ferroelectric orthorhombic HfO2, Mg dopant on a Hf site complexed with a Ta dopant on a Hf site (Mg_Hf–Ta_Hf) by HSE06 (remark: some electrons of Mg_Hf–Ta_Hf(-5) may be the host's own; Mg_Hf–Ta_Hf(-5) may not be converged; some electrons of Mg_Hf–Ta_Hf(-6) may be the host's own; Mg_Hf–Ta_Hf(-6) may not be converged) → trap level E_t − E_v (−6/−5) 5.92 eV, trap depth E_c − E_t (−6/−5) 0.16 eV